With HSE06 on r2SCAN+rVV10 geometries, we obtain for ZnO, layered hexagonal, buckling suppressed by constraint, cation-site dopants Li (4.17%) and Sc (4.17%) (stress-free, one quasi-random Zn44Li2Sc2O48 cell) (remark: not checked against measurements) a highest filled level relative to the wurtzite phase's (aligned at the anions) of 0.00 eV and a lowest empty level relative to the wurtzite phase's (aligned at the anions) of 0.05 eV.
Calculations on breaking of the Si-O bond in SiF3-OAl(OH)3⁻ by H3PO4 in aqueous solution, with the anion as a cluster model of a silicate of Al (3 further explicit waters, etchant at 1 mol/L, associative path) with r2SCAN-D4/SMD//B3LYP-D4 (remark: this method missed its lab check; includes the metal's uptake of water; the metal may hold too few waters; forms with a further bridge, which can be much lower, were left out) yield a Gibbs energy of the reactant complex relative to the separated reactants (25 °C) of -24.4 kJ/mol, a Gibbs energy of the first transition state relative to the separated reactants (Si-O forms, 25 °C) of 1.8 kJ/mol, a Gibbs energy of the first intermediate relative to the separated reactants (adduct, 25 °C) of -11.6 kJ/mol, a Gibbs energy of the second intermediate relative to the separated reactants (adduct, 25 °C) of 1.9 kJ/mol, a Gibbs energy of the third transition state relative to the separated reactants (Si-O forms, 25 °C) of 10.4 kJ/mol and a Gibbs energy of the third intermediate relative to the separated reactants (adduct, 25 °C) of -14.1 kJ/mol.
Calculations on the O atom (of those within 4 Å) whose 1s level changes most at interstitial H (charge -1) in amorphous In-Ga-Zn oxide (In:Ga:Zn = 1:3:6) with LAK ΔSCF on r2SCAN geometries (remark: not checked against measurements; a learned potential made the glass; without the cell's charged background, about 0.2 eV higher per unit of positive charge; some sites include a lasting rearrangement of the glass; most sites probably have a lower form) yield a core-level O 1s binding-energy shift (relative to its element's mean in the defect-free film, mean over the 3 sites where it's bonded to 1 In, 1 Ga and 1 Zn) of -0.45 eV and a core-level O 1s binding-energy shift (relative to its element's mean in the defect-free film, mean over the 3 sites where it's bonded to 4 Zn) of -0.69 eV.
With r2SCAN, we obtain for boron trapped by the silicon vacancy in TiSi2 (Cmcm, no. 63) (the lowest of the inequivalent Si sites, B next to 2 Si and 6 Ti) (remark: rough, from a coarse k-mesh) a relaxation volume of -7.1 Å³.
With HSE06 on r2SCAN geometries, we obtain for the Fd-3m germanium host with oxygen impurities at 3.12% occupancy of the Ge site (1.4×10²¹ cm⁻³) (periodic array of neutral dopants, at the undoped r2SCAN lattice, site symmetry mm2, no spin-orbit coupling, conduction band edge taken at L) (remark: not checked against measurements; the host is distorted throughout the cell; another form is close in energy, and other methods may prefer it; its carriers are neither clearly free nor bound; the valence band edge is ill-defined) a shift on doping of the fourth-lowest level into which the valence band edge splits of 0.879 eV and a spectral weight of the fourth-lowest level into which the valence band edge splits of 17 %.
Calculations on an ordered monolayer of the carboxylic acid C11H5F17O2 (R-COOH → RCOO* + ½ H2, R = 1H,1H,2H,2H-perfluorodecyl) on bare CoSi2(111), ending in a Si-Co-Si trilayer (2.73 molecules per nm², 1 per cell) with rev-vdW-DF2 (remark: this kind of calculation missed its lab check; such tilts were far too large) yield a tilt of the tails from the surface normal of 37 degrees.
Calculations on Al(acac)(CH3)2(ads) on Rh(100) (acac: acetylacetonate) with rev-vdW-DF2 yield a zero-point energy change on adsorption of -0.06 eV, a net Bader charge on the adsorbate of -0.48 e, a work function change on adsorption (one adsorbate per 1.82 nm²) of -0.50 eV and a highest harmonic wavenumber of the adsorbate of 3062 cm-1.
With binary-encounter-Bethe (BEB) theory on G0W0 levels//ωB97X-D3(BJ), we obtain for gaseous MgClBr (name: bromochloromagnesium) (remark: this method missed its lab check) a peak total electron-impact ionization cross section of 10.4 Å².